Simulation summary

Within TASK, near-interface oxygen vacancy in a-ZrO2/a-Al2O3 (4.1 Å into the amorphous ZrO2 from interface 2, at a site bonded to 3 Zr) (remark: one site in one model; a metastable level in HSE06; the glass itself may hold the carrier; not converged with the cell's size; the same calculation in HSE06 missed its lab check) is found to have an Et − Ev (+1/0), a-ZrO2 of 3.80 eV.